At the B3LYP-D4/C-PCM level, the third transition state in the aqueous cleavage of the Si-O bond of Si(NH2)(OH)2-OSiH3 (a cluster model of silicon oxynitride) by HO2⁻ (keeping its O-O bond) (3 further explicit waters, etchant at 1 mol/L, associative path; at this point: Si-O forms) shows a r(Si–O_leaving) of 1.690 Å, an unsigned wavenumber of the imaginary mode of 117 1/cm, a bond-forming Si–O distance of 2.627 Å and an angle θ between the incipient bond and the bond to the leaving group (LG) of 175 degrees.
According to B3LYP-D4/C-PCM, the first transition state in the aqueous cleavage of the Si-O bond of SiF-O at a corner of the cube Si8O12, whose other corners bear H (a cluster model of SiO2) by acid hydrolysis with H3O⁺ (3 further explicit waters, etchant at 1 mol/L, associative path; at this point: Si-O forms) has a r(Si–O_leaving) of 1.693 Å, an unsigned wavenumber of the imaginary mode of 125 1/cm, a bond-forming Si–O distance of 2.256 Å and an angle θ between the incipient bond and the bond to the leaving group (LG) of 172 degrees.
At the B3LYP-D4/C-PCM level, the intermediate in the aqueous cleavage of the Si-O bond of Si(OH)2-O in the ring Si(OH)2O(SiH2O) (a cluster model of strained SiO2) by two HF (3 further explicit waters, etchant at 1 mol/L, its parts already together, associative path; at this point: adduct) shows a r(Si–O_leaving) of 1.881 Å, a Si-F bond length (entering group) of 1.659 Å and an entering group–reaction centre–leaving group bond angle of 173 degrees.
At the B3LYP-D4/C-PCM level, the second intermediate species formed as H3PO4 splits the silicon–oxygen bond of Si(OH)3-OSi(OH)2F (a cluster mimicking SiO2) in aqueous solution (3 further explicit waters, etchant at 1 mol/L, associative path; at this point: adduct) shows a r(Si–O_leaving) of 1.664 Å.
According to B3LYP-D4/C-PCM, the second transition state in the aqueous cleavage of the Si-O bond of Si(OH)3-OPO(OH)2 (a cluster model of phosphosilicate glass) by HF with H3PO4 (3 further explicit waters, etchant at 1 mol/L, its parts already together, associative path; at this point: Si-O breaks) has a r(Si–O_leaving) of 2.195 Å and an unsigned wavenumber of the imaginary mode of 139 1/cm.
According to B3LYP-D4/C-PCM, the first transition state in the aqueous cleavage of the Si-O bond of SiH2(SiH3)-OH (a cluster model of silicon) by OH⁻ (3 further explicit waters, etchant at 1 mol/L, associative path; at this point: Si-O forms) has a r(Si–O_leaving) of 1.662 Å, an unsigned wavenumber of the imaginary mode of 45 1/cm, a bond-forming Si–O distance of 2.669 Å and an angle θ between the incipient bond and the bond to the leaving group (LG) of 83 degrees.
At the B3LYP-D4/C-PCM level, the intermediate in the aqueous cleavage of the Si-O bond of Si(OSiH3)2F-OSiH3 (a cluster model of SiO2) by water (helped by acetic acid) (3 further explicit waters, etchant at 1 mol/L, associative path; at this point: adduct) shows a r(Si–O_leaving) of 1.664 Å.
According to B3LYP-D4/C-PCM, the fourth transition state in the aqueous cleavage of the Si-O bond of SiF3-OAl(OH)3⁻ (a cluster model of a silicate of Al) by F⁻ (3 further explicit waters, etchant at 1 mol/L, associative path; at this point: Si-O breaks) (remark: continuum solvation is poor at so high a charge) has a r(Si–O_leaving) of 2.758 Å and an unsigned wavenumber of the imaginary mode of 102 1/cm.
At the ωB97X-D3(BJ) level, the gas-phase conversion of SiHCl2OCH3 to SiHCl(OCH3)2 via protonolysis by CH3OH with release of HCl shows a Si-O bond length in the first product (bond formed by the reaction) of 1.62 Å, a Mayer's bond order for the new silicon-oxygen bond in the first-listed product of 1.24, a Hirshfeld partial charge on the Si atom of the first product of 0.46 e, a H-Cl distance (new bond, second product) of 1.28 Å and a Mayer bond order between the newly bonded H and Cl atoms in the second product of 0.99.
At the B3LYP-D4/C-PCM level, the first transition state in the aqueous cleavage of the Si-O bond of Si(CH3)2(OH)-OSiH3 (a cluster model of a low-k organosilicate) by water (helped by NH3) (3 further explicit waters, etchant at 1 mol/L, associative path; at this point: Si-O forms and H transfer) shows a r(Si–O_leaving) of 1.781 Å, an unsigned wavenumber of the imaginary mode of 866 1/cm, a bond-forming Si–O distance of 2.051 Å and an angle θ between the incipient bond and the bond to the leaving group (LG) of 171 degrees.
At the B3LYP-D4/C-PCM level, the first reaction intermediate in the hydrolytic scission of the Si–O linkage of Si(OSiH3)F2–OSiH3 (modelling SiO2) by H2O in water (4 further explicit waters, in pure water, associative path; at this point: adduct) shows a r(Si–O_leaving) of 1.643 Å.
At the B3LYP-D4/C-PCM level, the second transition state in the aqueous cleavage of the Si-O bond of Si(CH2OH)(OH)2-OSiH3 (a cluster model of a low-k film or a silane's monolayer) by water (helped by H3PO4) (3 further explicit waters, etchant at 1 mol/L, associative path; at this point: Si-O breaks and H transfer) shows a r(Si–O_leaving) of 1.885 Å and an unsigned wavenumber of the imaginary mode of 486 1/cm.